DFT results

r2SCAN+U predicts that SrVO<sub>3</sub> (P4/mbm) has a bulk modulus of 178 GPa.

r2SCAN gives Mg2ZrIr3 (Cmmm) a bulk modulus of 176 GPa.

r2SCAN+D4 predicts that Ge<sub>3</sub>Te<sub>4</sub> (R-3m) has a bulk modulus of 35 GPa.

r2SCAN gives NdBi<sub>2</sub>TiNbO<sub>9</sub> (P2<sub>1</sub>) a bulk modulus of 85 GPa.

r2SCAN predicts that Rb<sub>3</sub>In<sub>2</sub>Sb<sub>3</sub> (Cmcm) has a bulk modulus of 17 GPa.

r2SCAN predicts that Mg<sub>7</sub>MoBe<sub>8</sub>Si<sub>16</sub>P<sub>32</sub> (I-4) has a bulk modulus of 89 GPa.

r2SCAN+rVV10 predicts that Ca3Al2O6 (R3) has a bulk modulus of 99 GPa.

r2SCAN gives Ba<sub>3</sub>Pt<sub>2</sub>Sb<sub>3</sub> (Cmcm) a bulk modulus of 48 GPa.